Simulation summary

## Ir2Si3 [P-3m1], on the lattice of Co2Si3
revTPSS results
average DOS within approximately ±0.2 eV of the Fermi level: 0.181 states/eV per atom

## Al2SSe2 [Cc], +2% biaxial strain in the (010) plane
PBEsol results
remark: without LO-TO splitting
maximum zone-center phonon frequency (no LO-TO splitting): 479 1/cm

## Cr₃Ta₄ [P6/mmm]
BEEF-vdW results
bulk modulus B: 220 GPa

## HgCd₂Mg₂Te₅ [Imm2], +1.6% biaxial strain in the (100) plane, other dimensions held
LDA results
calculated smallest valence-to-conduction band gap at the same k-point: 0.676 eV

## Al₄PAs₃ [C2/m]
HSE06 results
average DOS within approximately ±0.4 eV of the Fermi level: 0.262 states/eV per atom
G_VRH: 48.83 GPa
E_VRH: 125.3 GPa
highest zone-center phonon frequency of the computed cell: 319.2 1/cm
isotropic Poisson ratio (VRH): 0.283
longitudinal wave velocity of the polycrystalline aggregate: 6.128 km/s

## CdO [P6₃/m]
LDA results
remark: doubtful: it includes the strain energy of another functional's geometry
ΔH_f: -1.07 eV atom⁻¹
experiment: CdO (Fm-3m): formation enthalpy -254.6 kJ/mol (298 K)

## NbNO [C2/m]
PBEsol results
direction-averaged optical dielectric constant: 9.004
isotropically averaged refractive index n(λ → ∞): 3.001

## TiNb2 [Cmmm]
MS1 results
V/N: 17.6 A^3/atom